Calculated properties

Crystal, System, Method, Remark, Result
free-standing monolayer 1H-MoSe2 with a vacancy of one Mo and three of its Se neighbours (cut from the upper face), sheet modelled with 77 atoms under periodic boundary conditions, HSE06-D3(BJ) on r²SCAN+rVV10 geometries, "the defect has reconstructed, with an atom moved to another site", calculated gap between the filled and empty levels at Γ 1.30 eV
lone Se atom on freestanding monolayer h-BN hosting a 21.8° tilt boundary of 5–7 rings with homonuclear N–N bonds, "arriving from the upper side, at its landing site on the relaxed, face-asymmetric defect", HSE06-D3(BJ) on r²SCAN+rVV10 geometries, bonds of the sheet break open; the gap may be that of the cell's other boundary, calculated HOMO–LUMO gap at the Γ point in a periodic sheet of 96 atoms 4.24 eV
one CO molecule on free-standing monolayer h-BN with a triangular 16-atom hole (ten B and six N) whose 12 rim atoms are replaced by O, "the relaxed defect's two sides differ, and one is called the upper, in its physisorption well on the upper side", r²SCAN+rVV10, -, calculated HOMO–LUMO gap at the Γ point in a periodic sheet of 112 atoms 4.96 eV
one H2 molecule on free-standing monolayer 1H-MoTe2 with a single Te vacancy in the top face, "dissociated, with chemical bonding to the sheet", HSE06-D3(BJ) on r²SCAN+rVV10 geometries, "one such state, which may not be the lowest", calculated HOMO–LUMO gap at the Γ point in a periodic sheet of 62 atoms 1.13 eV
isolated Cl atom on suspended monolayer h-BN with one N monovacancy, "arriving from the upper side, at its landing site on the relaxed, face-asymmetric defect", HSE06-D3(BJ) on r²SCAN+rVV10 geometries, -, calculated HOMO–LUMO gap at the Γ point in a periodic sheet of 71 atoms 5.02 eV
one Ne atom on free-standing monolayer 1H-WSe2 with one Se vacancy in the upper face, at the transition state for passing through, HSE06-D3(BJ) on r²SCAN+rVV10 geometries, bonds of the sheet break open; new bonds form within the sheet, calculated HOMO–LUMO gap at the Γ point in a periodic sheet of 80 atoms 0.67 eV
single B atom on free-standing monolayer 1H-MoS2 with O substituting one S in the top layer, from-above landing site, r²SCAN+rVV10, bonds of the sheet break open, calculated HOMO–LUMO gap at the Γ point in a periodic sheet of 81 atoms 0.66 eV
single Ne atom on free-standing monolayer 1H-MoSe2 with O substituting one Se in the top layer, at its physisorption minimum on the upper side, r²SCAN+rVV10, -, calculated HOMO–LUMO gap at the Γ point in a periodic sheet of 81 atoms 1.54 eV